BiVSe<sub>4</sub> (space group Pnna) | PBEsol | density 6.809 g/cm³ | mean distance to the nearest neighbour 2.507 Å | lattice constant a 7.184 Å | lattice constant b 14.76 Å | lattice constant c 5.297 Å | mean distance from the V site to its 6 nearest neighbours 2.456 Å
Ca2Cu3AlPb4 (space group P-4m2) | r2SCAN | density 8.008 g/cm³ | mean distance to the nearest neighbour 2.821 Å | lattice constant a 4.456 Å | lattice constant c 11.77 Å | mean distance from the Pb site to its first shell of neighbours 2.752 Å